Computed values

Formula  Space group  Case  Method  Remark  Result
bare TiN(100) surface  -  one impact of a neutral 50 eV Ar atom, incident at 55° from the normal, on a line that passes 1.89 Å from N at the top and 1.72 Å from Ti 0.2 Å below the top, slab at 0 K, at the moment of the greatest force on the projectile  RPBE on r2SCAN geometries  not checked against measurements; one trajectory, not a mean  E_pot relative to the resting slab plus the isolated projectile 16.06 eV
α-cristobalite SiO2(101) surface with 4.9 single silanol groups per nm²  -  band of the Si-O stretch of O bonded to Al and Si (mixed with the Al-O stretch of O bonded to Al and Si; one mode per cell) at the reacting site after the step O-SiMe3* + AlMe3 → O-AlMe2* + SiMe4 (earlier: SiMe3(NMe2) binds at O-H and loses NMe2 as HNMe2), 1.6 nm² surface cell  PBEsol  the product may have lower forms  average interatomic distance in the bonds that stretch 1.596 Å
monoclinic hafnium(IV) oxide  P21/c  nearest-neighbor Cu_{i}–Zr_{Hf} pair, charge 0, spin 1/2, about C1 symmetry, nucleus: Hf with 7 O at 2.04 to 2.25 Å, 3.41 Å from the atom with the most spin  HSE06  hardly checked against measurements for such a metal; this charge is never the stable one; the isotropic part lacks core polarization  isotropic hyperfine coupling constant of ¹⁷⁷Hf 21.1 MHz; dipolar ¹⁷⁷Hf hyperfine coupling constant T (A∥ = a_iso + 2T) -0.62 MHz
monoclinic zirconium(IV) oxide  -  nearest-neighbor V_{O}–Y_{Zr} pair, charge 0, spin 1/2, on the O site with 3 Zr at a mean 2.09 Å, about C1 symmetry, nucleus: Zr with 6 O at 2.05 to 2.27 Å, 3.49 Å from the atom with the most spin  r2SCAN on HSE06 geometries  hardly checked against measurements for such a metal; much of the isotropic part may be the PAW potential's error; the isotropic part is numerically unsure by about 3 MHz; the orbital term is left out, and may be large; the isotropic part lacks core polarization; in a test radical the isotropic part was over 25% off the all-electron value  a_iso(⁹¹Zr) -39.2 MHz
Al_5/C54-TiSi2(001) (bare)  -  -  r2SCAN+rVV10  the thin slab distorts; the surface is metastable, as it has a lower form; this method missed its lab check; reactions weren't searched for, so a lower one may exist  ΔE (surface-bond-breaking vs lowest-energy intact configuration) 1.43 eV
ordered GeSe0.75S0.25  P-1  Mg_{Ge} defect, chemically ordered alloy, 2i lattice site, coordination shell of 1 S and 2 Se with mean radius 2.53 Å  HSE06  -  nearest-neighbour Mg–S distance, charge state 0 2.46 Å; displacement of Mg from the lattice site in charge state 0 0.16 Å
substitutional Sn at the Ti site 0.8 Å below the Si/Ti-terminated TiSi(210) surface  -  axes labelled so that b < c < a, relaxed Sn sits off its lattice site  RPBE on rescaled rev-vdW-DF2 geometries  the same calculation in rev-vdW-DF2 missed its lab check on pure metals  substitution energy referenced to solid α-Sn and solid Ti 2.23 eV; seg. energy (ref. like site at depth 5.1 Å, negative favors this site) -2.31 eV
tungsten diffusion along the CSL heterointerface of Mo(110) and β-phase Si3N4(0001)  -  15:2 heterointerface supercell, azimuthal angle 19.5°, misfit strain of 3.6% and 1.5% accommodated in Si3N4  r2SCAN  this method missed its lab check; an idealized interface  Em of the W–vacancy complex on Mo sites, ∥ [-111] 3.17 eV; Em of the W–vacancy complex on Mo sites, ∥ [1-12] 3.17 eV; tungsten interstitial or interstitialcy migration barrier in the [-111] direction 4.39 eV; tungsten interstitial or interstitialcy migration barrier in the [1-12] direction 4.39 eV
amorphous GaZnO_x (Ga/Zn = 1/2)  -  O atom (neighbours Zn at 1.94 Å (which has 5 O), Ga at 1.96 Å (3 O), Zn at 2.02 Å (4 O), Zn at 2.13 Å (4 O); 2.02 Å from the defect) at an O vacancy holding one H (charge -1; as H on metal; the missing O was bonded to 1 Ga and 2 Zn; nearest metals Zn at 1.3 Å, Zn at 2.0 Å, Ga at 2.7 Å, Ga at 3.2 Å and Ga at 3.4 Å)  r2SCAN ΔSCF  not checked against measurements; a learned potential made the glass; metals trap two of the electrons, and in HSE06 such forms are almost never as stable as charge +1; without the cell's charged background, about 0.2 eV higher per unit of positive charge  core-electron binding energy shift ΔCEBE of O 1s from the O mean in the defect-free film -0.57 eV
Nb_Te defect in a free-standing 2H-MoTe2 monolayer  -  -  HSE06  such sites, shapes and spins missed their lab check  total spin magnetisation (q = +1) 0.0 Bohr magnetons; nearest-neighbour Nb–Mo distance in charge state +1 2.55 Å; Nb Bader charge, charge state +1 0.79 e; total spin magnetisation (q = 0) 1 Bohr magnetons; nearest-neighbour Nb–Mo distance in charge state 0 2.54 Å; Nb Bader charge, charge state 0 0.88 e
the reaction AlH(CH3)2* → AlH(CH3)* + CH3* on Al-terminated Al3Ta(110) precovered with 7.2 Br per nm²  -  1.4 nm² cell  RPBE//rev-vdW-DF2  the layer has a lower arrangement that the search missed; the surface itself rearranges; counts from the reactant's rearranged layer; the top may be too high, as its layer is in a higher form than the reactant's; may include a further rebuilding of the surface; any barrier to entering the layer is left out  transition-state level on the energy profile, with the gas-phase reactant as zero 0.69 eV
amorphous InGaO_x (In/Ga = 1/1)  -  Ga atom (bonded to 4 O; to 5 O without the defect; 2.29 Å from the defect) at an O vacancy (charge +2; the missing O was bonded to 1 In and 3 Ga; nearest metals Ga at 2.2 Å, Ga at 2.3 Å, Ga at 2.3 Å, In at 2.7 Å and Ga at 3.0 Å)  r2SCAN  not checked against measurements; a learned potential made the glass; without the cell's charged background, about 0.2 eV higher per unit of positive charge; with the core hole its sign may differ  initial-state ΔBE(Ga 1s) vs. the Ga mean in the defect-free film 0.59 eV; initial-state Ga 1s core-level binding energy shift relative to the same atom in the defect-free structure 0.49 eV
substitutional Al on W sites at the (112)[1-10] symmetric tilt grain boundary of C11b-WSi2  -  substitutional at the most open W site, one solute per 0.82 nm²  r2SCAN  not checked against measurements  solute segregation energy, referenced to a substitutional site in bulk WSi2 (negative values favour segregation) -1.36 eV
diffusion of Ni along the Rh(111)–α-Al2O3(0001) coincidence boundary, Al2O3 being Al-terminated  -  3:1 heterointerface supercell, azimuthal angle 30°, misfit strain of -2.2% and -2.2% accommodated in Al2O3  PBEsol  the same calculation in r2SCAN missed its lab check; an idealized interface; the cell's two interfaces act on each other across the thin layer  activation energy Q for diffusion parallel to [-101], incl. any defect formation 2.66 eV; activation energy Q for diffusion parallel to [1-21], incl. any defect formation 2.66 eV; activation energy in the easiest direction minus the bulk value -1.11 eV; activation energy in the easiest direction minus the bulk value, plus the segregation energy -1.28 eV
Hf0.5Zr0.5O2 on Si(001) with an interfacial SiO2 layer  -  Hf atom (bonded to 5 O at 1.93 to 2.17 Å; 2.2 Å from the defect's centre; 0.8 Å into the amorphous SiO2 from the SiO2/Hf0.5Zr0.5O2 interface nearest the channel's lower face) at an O vacancy (charge 0; 0.8 Å into the amorphous SiO2 from the SiO2/Hf0.5Zr0.5O2 interface nearest the channel's lower face) in a stack  HSE06 ΔSCF  atoms' shifts narrowly missed their lab check; one small model of the interface; atoms move off their sites; a final state kept from drawing electrons into an empty level; the frozen core made Hf's shifts 21% too large in test molecules; includes this model's interface dipole  Hf 4f core-level shift with respect to the mean binding energy in the interior of a-Hf0.5Zr0.5O2 without the defect 0.22 eV
ordered Hf0.5Zr0.5O2  Pc  nearest-neighbor Ta_{Hf}–La_{Zr} pair, polar orthorhombic phase, Hf and Zr in alternate (001) planes, charge -1, spin 1/2, about C1 symmetry, nucleus: Zr with 7 O at 2.04 to 2.26 Å, 3.45 Å from the atom with the most spin  DD-PBE0 on HSE06 geometries  -  integrated spin magnetization in the atom's Voronoi volume 0.011 electrons
diamond (carbon)  -  Ru_{C} defect, charge -1, spin 1/2, about C3v symmetry, nucleus: Ru with 12 C at 1.81 to 2.58 Å, part of the defect and with the most spin  r2SCAN on HSE06 geometries  transition-metal guests' couplings missed their lab check; the orbital term is left out, and may be large  ¹⁰¹Ru Fermi-contact hyperfine parameter -0.63 MHz; b(¹⁰¹Ru) [A∥ = a + 2b] -43.7 MHz
the reaction SiH2I2* → SiH2I* + I* on Si-terminated CoSi2(111) precovered with 0.7 iPr-dad per nm²  -  1.49 nm² cell, iPr-dad: 1,4-diisopropyl-1,4-diazabutadiene  r2SCAN+rVV10//rev-vdW-DF2  the same calculation in rev-vdW-DF2 missed its lab check on clean surfaces' barriers; DFT didn't follow the whole path  transition-state energy relative to the adsorbed reactant 0.73 eV; reverse barrier height, Eb,rev, from products at infinite separation on the surface 2.49 eV; transition-state level on the energy profile, with the gas-phase reactant as zero 0.07 eV
theta-aluminum(III) oxide  -  nearest-neighbor N_{O}–Mg_{Al} pair, most stable geometry for each charge state  r2SCAN  the pair may not be bound; not checked against measurements  (0/−) level relative to the valence band maximum 0.89 eV; pressure coefficient of ε(0/-1) − EV -3 meV/GPa; pressure coefficient of EC − ε(0/-1) 48 meV/GPa
a free-standing (111) film of 6 cation layers cut from polar orthorhombic (Pca21) ZrO2  -  polar axis c, 1×2 cell, with 2 × (OH⁻ added on the positive face and H⁺ added on the negative face), doped with 2 La for Zr and 1 O vacancy per 92 Å² cell, dopants in the outermost cation layer at the polarization's positive face  one-shot HSE06 on r2SCAN+rVV10 orbitals and geometries  not checked against measurements; sensitive to the arrangement of H; the k-mesh can miss a band edge  ionisation energy EI on the P+ side 7.14 eV; IP (P⁻ surface) 7.05 eV; electron affinity of the positive polar surface 1.63 eV; electron affinity χ of the negatively poled surface 1.54 eV; calculated band-gap energy (counting any surface states) 5.51 eV
CH3CHOH on Cp-precovered Ru(0001) (1.9 Cp/nm²)  -  supercell area of 1.59 nm²  optB88-vdW//rev-vdW-DF2  the same calculation in rev-vdW-DF2 missed its lab check on clean surfaces  formation energy relative to CH4(g), H2O(g) and H2(g) 1.40 eV
NbSi2 (niobium disilicide)  P6222  H bound to the Si vacancy, H with 1 Si and 1 Nb neighbors  PBEsol on rescaled r2SCAN geometries  not checked against measurements  vacancy trapping energy of interstitial hydrogen neglecting zero-point energy (positive when trapping is favorable) 0.85 eV; H–vacancy binding energy (relative to interstitial H, positive for attraction, with r2SCAN ZPE correction) 0.87 eV
cubic yttrium sesquioxide  -  Hf_{Y} defect, Y site in a shell of 6 O, mean radius 2.28 Å, charge states 0 and -1 with net moments of 1 μB and 0 μB respectively, the 0 state being metastable  r2SCAN  such energies were too low in their lab check  vertical excitation energy from the defect level to the CBM, initial charge state -1 1.20 eV
N2 adsorbed on bare Al(111)  -  coverage 0.91 per nm², intact  r2SCAN+rVV10  -  surface distortion energy 0.00 eV; deformation energy of the adsorbate 0.00 eV; interaction energy (E_int) of the distorted fragments, adsorbate and surface -0.08 eV; nonlocal dispersion contribution to the adsorption energy -0.06 eV; ΔZPVE upon adsorption 0.00 eV; highest harmonic vibrational frequency of the adsorbate 2420 cm⁻¹